First-principles data

* BaAg2HfSe3S (P1): r²SCAN mean electronic relative permittivity 6.328, long-wavelength refractive index (mean over directions) 2.516
* Nb2Ni (I4/mcm), +2.4% biaxial strain in the (100) plane: HSE calculated band gap 0.00 eV
* ZrSnPt3Se10 (P3m1, trigonal): LDA formation energy -0.59 eV/atom
* SnGe3 (P3m1, trigonal), -3% uniaxial deformation along [11-20]: LDA density of states within about 0.2 eV of the Fermi level 0.106 states/eV per atom, energy relative to the unstrained cell 7.202 meV/atom, uniaxial stress, positive in tension -3.040 GPa
* RbCsPtC2 (P3m1, trigonal): PET-MAD-S 1.6 (machine-learned potential) formation energy -0.19 eV/atom
* Zr4Cr (R-3m, rhombohedral): r2SCAN+rVV10 formation energy 0.20 eV/atom
* Ga5P4As (I-4m2, tetragonal): GGA-PBEsol hole mass (harmonic mean over directions) 0.184 m_e, shear modulus (Hill average) 51.04 GPa, Young's modulus (Hill average) 126.8 GPa, elastic constant C11 159.3 GPa, elastic constant C12 29.53 GPa
* h-MgO, (11-20) biaxial strain, ε_∥ = +1.5%, ε_⊥ = 0: rigid-ion Morse (force field) energy relative to the unstrained cell 4.454 meV/atom, mean in-plane stress, positive in tension 4.065 GPa
* TeCl3 (Cm, monoclinic): r2SCAN+rVV10 volume 29.2 Å³/atom
* RbNbSe3 (Cmc21, orthorhombic): GGA-PBEsol volume 27.4 Å³/atom
* hexagonal Mn3Ge (P63/mmc, hexagonal), -1.5% uniaxial deformation along [0001]: r²SCAN mean transverse strain 0.259 %
* Mn2CoSn (F-43m, cubic), -1.2% uniaxial deformation along [111]: r²SCAN (remark: without LO-TO splitting) highest zone-center phonon frequency 255 cm-1
* Sr2AuAs (R3m, rhombohedral): MACE-MPA-0 (machine-learned potential) elastic Debye temperature 155.6 K
* Au3TaSSe3 (R3m, rhombohedral): GGA-PBEsol (remark: doubtful) mean electronic relative permittivity 8.381, mean lattice thermal conductivity at 300 K 1.585 W/(m K), lattice thermal conductivity across the c axis at 300 K 1.505 W/(m K), lattice thermal conductivity along the c axis at 300 K 1.746 W/(m K), mean lattice thermal conductivity at 300 K with a single isotope of each element 1.586 W/(m K), long-wavelength refractive index (mean over directions) 2.895
* LaPdSb (F-43m, cubic): r2SCAN+SOC hole mass (harmonic mean over directions) 0.166 m_e
* Sc2LaAl9 (R-3m, rhombohedral): LDA formation energy -0.38 eV/atom
* SrGeF6 (R-3, rhombohedral): GGA-PBEsol (remark: doubtful) volume 16.8 Å³/atom
* CdZn3O4 (P-4m2, tetragonal): GGA-PBEsol elastic constant C33 160.8 GPa, elastic constant C44 43.72 GPa, Poisson's ratio (Hill average) 0.393, longitudinal speed of sound in a polycrystal 5.366 km/s, transverse speed of sound in a polycrystal 2.251 km/s, elastic Debye temperature 324.6 K
* Mg4NbBiN6 (Cm): r²SCAN (remark: doubtful: two programs disagree under PBEsol) long-wavelength refractive index (mean over directions) 2.390
* Zn4SSeTe2 (Cm, monoclinic), +1.5% uniaxial deformation along [010]: GGA-PBEsol lowest optical phonon at the zone centre (negative if imaginary) 47.51 cm⁻¹
* hexagonal Pd2Si: SevenNet-0 (machine-learned potential) lowest optical phonon at the zone centre (negative if imaginary) 44.48 cm⁻¹
* Fe4ZrSi3 (P4/mmm): r²SCAN formation energy -0.25 eV/atom
* Ti2Pt2Ni2InAl (P-4m2, tetragonal), +0.5% uniaxial deformation along [001]: GGA-PBEsol (remark: without LO-TO splitting) highest zone-center phonon frequency 330 cm-1
* 1T-SnSe2 (P-3m1, trigonal), [11-20]–[0001] shear strain: +3.38%: optB88-vdW energy relative to the unstrained cell 0.841 meV/atom, shear stress 0.300 GPa
* TiVI6 (P-31m, trigonal): rVV10 (remark: not the ground state) density of states within about 0.2 eV of the Fermi level 0.531 states/eV per atom, spin polarisation near the Fermi level 57.74 %, shear modulus (Hill average) 8.26 GPa, Young's modulus (Hill average) 21.05 GPa, elastic constant C11 29.07 GPa, elastic constant C12 8.59 GPa
* Ba3In2As4 (C2/m, monoclinic): SOGGA11-X calculated smallest direct gap 2.051 eV
* RhNiZn2 (P4/mmm, tetragonal): MACE-MPA-0 (machine-learned potential) bulk modulus 153 GPa
* antifluorite Li2Te, -1.5% isotropic strain within the (001) plane: rev-vdW-DF2 lowest optical phonon at the zone centre (negative if imaginary) 256.1 cm⁻¹
* SrCd5Se6 (C2/m): GGA-PBEsol (remark: doubtful) hole mass (harmonic mean over directions) 0.415 m_e
* CdGaSbTe (R3m, rhombohedral): B3PW91 calculated smallest direct gap 0.868 eV
* Ba2RuRhSn2 (P-4m2, tetragonal): r²SCAN elastic constant C33 34.06 GPa, elastic constant C44 12.56 GPa, Poisson's ratio (Hill average) 0.254, longitudinal speed of sound in a polycrystal 3.113 km/s, transverse speed of sound in a polycrystal 1.788 km/s, elastic Debye temperature 192.3 K
* CuGeF6 (P-1), -1% biaxial strain in the (001) plane: r²SCAN (remark: without LO-TO splitting) highest zone-center phonon frequency 658 cm-1